Calculated properties

## Hf3Pd2Al4 in C2/m
r²SCAN results
Im ε_inter at ħω = 3 eV: 12
Im ε_inter at ħω = 5 eV: 11

## CaRh2Ga2B in P4/mmm
r²SCAN results
Im ε_inter at ħω = 3 eV: 11
Im ε_inter at ħω = 5 eV: 7.0

## YPdAsO in P4/nmm
r²SCAN results
Im ε_inter at ħω = 3 eV: 9.0
Im ε_inter at ħω = 5 eV: 6.3

## AuNpN in P4/nmm
r²SCAN results
Im ε_inter at ħω = 0.5 eV: 25
Im ε_inter at ħω = 0.75 eV: 18
Im ε_inter at ħω = 1 eV: 20
Im ε_inter at ħω = 1.25 eV: 20
Im ε_inter at ħω = 1.5 eV: 18
Im ε_inter at ħω = 2 eV: 17

## LiMgTl in P6_3/mmc
r²SCAN results
Im ε_inter at ħω = 3 eV: 8.4
Im ε_inter at ħω = 5 eV: 2.3

## CaCo2As2 in I4/mmm
r²SCAN results
Im ε_inter at ħω = 3 eV: 8.0
Im ε_inter at ħω = 5 eV: 8.3

## Pt2AgSn in Fm-3m
r²SCAN results
Im ε_inter at ħω = 3 eV: 9.7
Im ε_inter at ħω = 5 eV: 7.2

## Hf5Rh4Zn in P4/mmm
r²SCAN results
Im ε_inter at ħω = 0.5 eV: 66
Im ε_inter at ħω = 0.75 eV: 38
Im ε_inter at ħω = 1 eV: 25
Im ε_inter at ħω = 1.25 eV: 23
Im ε_inter at ħω = 1.5 eV: 22
Im ε_inter at ħω = 2 eV: 14

## TiWB in Fmmm
r²SCAN results
Im ε_inter at ħω = 0.5 eV: 42
Im ε_inter at ħω = 0.75 eV: 32
Im ε_inter at ħω = 1 eV: 31
Im ε_inter at ħω = 1.25 eV: 28
Im ε_inter at ħω = 1.5 eV: 24
Im ε_inter at ħω = 2 eV: 24

## Hf4In2CN in P-3m1
r²SCAN results
Im ε_inter at ħω = 0.5 eV: 28
Im ε_inter at ħω = 0.75 eV: 25
Im ε_inter at ħω = 1 eV: 30
Im ε_inter at ħω = 1.25 eV: 24
Im ε_inter at ħω = 1.5 eV: 22
Im ε_inter at ħω = 2 eV: 19

## SrMg22Zn6 in Fm-3m
r²SCAN results
Im ε_inter at ħω = 3 eV: 4.9
Im ε_inter at ħω = 5 eV: 1.3

## Sc2ZrNbO in P4/mmm
r²SCAN results
Im ε_inter at ħω = 0.5 eV: 80
Im ε_inter at ħω = 0.75 eV: 46
Im ε_inter at ħω = 1 eV: 28
Im ε_inter at ħω = 1.25 eV: 27
Im ε_inter at ħω = 1.5 eV: 26
Im ε_inter at ħω = 2 eV: 21

## Pt6CuSn in P4/mmm
r²SCAN results
Im ε_inter at ħω = 3 eV: 14
Im ε_inter at ħω = 5 eV: 6.5

## LaIr2Ge2 in P4/nmm
r²SCAN results
Im ε_inter at ħω = 3 eV: 13
Im ε_inter at ħω = 5 eV: 10

## BaPdSn2Ge in I4mm
r²SCAN results
Im ε_inter at ħω = 3 eV: 14
Im ε_inter at ħω = 5 eV: 5.6

## TiNb2Ge2 in P4/mbm
r²SCAN results
Im ε_inter at ħω = 0.5 eV: 59
Im ε_inter at ħω = 0.75 eV: 55
Im ε_inter at ħω = 1 eV: 45
Im ε_inter at ħω = 1.25 eV: 35
Im ε_inter at ħω = 1.5 eV: 29
Im ε_inter at ħω = 2 eV: 19

## BaPd2As2 in P4/nmm
r²SCAN results
Im ε_inter at ħω = 3 eV: 5.4
Im ε_inter at ħω = 5 eV: 7.2

## HfZr3O in Pm-3m
r²SCAN results
Im ε_inter at ħω = 3 eV: 12
Im ε_inter at ħω = 5 eV: 7.5

## V2CoIr2CuAl2 in P-4m2
r²SCAN results
Im ε_inter at ħω = 3 eV: 22
Im ε_inter at ħω = 5 eV: 9.6

## CuGa in C2/m
r²SCAN results
Im ε_inter at ħω = 3 eV: 12
Im ε_inter at ħω = 5 eV: 7.1

## Y2Cu3Al in Fmmm
r²SCAN results
Im ε_inter at ħω = 3 eV: 5.8
Im ε_inter at ħω = 5 eV: 6.6

## Zr2TaRh in P4/mmm
r²SCAN results
Im ε_inter at ħω = 0.5 eV: 88
Im ε_inter at ħω = 0.75 eV: 67
Im ε_inter at ħω = 1 eV: 51
Im ε_inter at ħω = 1.25 eV: 38
Im ε_inter at ħω = 1.5 eV: 29
Im ε_inter at ħω = 2 eV: 20

## Pd4PtSb2 in P4/mmm
r²SCAN results
Im ε_inter at ħω = 3 eV: 12
Im ε_inter at ħω = 5 eV: 7.1

## Au5In4 in C2/m
r²SCAN results
Im ε_inter at ħω = 0.5 eV: 107
Im ε_inter at ħω = 0.75 eV: 82
Im ε_inter at ħω = 1 eV: 46
Im ε_inter at ħω = 1.25 eV: 29
Im ε_inter at ħω = 1.5 eV: 26
Im ε_inter at ħω = 2 eV: 18

## Sr2Pd6GaSn in C2/m
r²SCAN results
Im ε_inter at ħω = 3 eV: 9.6
Im ε_inter at ħω = 5 eV: 3.9

## Mo3P2 in Pnma
r²SCAN results
Im ε_inter at ħω = 0.5 eV: 76
Im ε_inter at ħω = 0.75 eV: 55
Im ε_inter at ħω = 1 eV: 42
Im ε_inter at ħω = 1.25 eV: 32
Im ε_inter at ħω = 1.5 eV: 27
Im ε_inter at ħω = 2 eV: 23

## SrAuZn3 in I4mm
r²SCAN results
Im ε_inter at ħω = 0.5 eV: 58
Im ε_inter at ħω = 0.75 eV: 36
Im ε_inter at ħω = 1 eV: 41
Im ε_inter at ħω = 1.25 eV: 38
Im ε_inter at ħω = 1.5 eV: 24
Im ε_inter at ħω = 2 eV: 13

## Zr2Pd3Au2 in C2/m
r²SCAN results
Im ε_inter at ħω = 3 eV: 19
Im ε_inter at ħω = 5 eV: 12

## HfTiRuRh in F-43m
r²SCAN results
Im ε_inter at ħω = 3 eV: 19
Im ε_inter at ħω = 5 eV: 14

## BaHfSe3 in C2221
r²SCAN+rVV10 results
Im ε_inter at ħω = 0.5 eV: 2.5
Im ε_inter at ħω = 0.75 eV: 2.4
Im ε_inter at ħω = 1 eV: 9.1
Im ε_inter at ħω = 1.25 eV: 6.4
Im ε_inter at ħω = 1.5 eV: 2.4
Im ε_inter at ħω = 2 eV: 1.7

## NbPt2Cu in Pmmn
r²SCAN results
Im ε_inter at ħω = 3 eV: 22
Im ε_inter at ħω = 5 eV: 11

## Pa2OsSi2 in Immm
r²SCAN results
Im ε_inter at ħω = 3 eV: 15
Im ε_inter at ħω = 5 eV: 10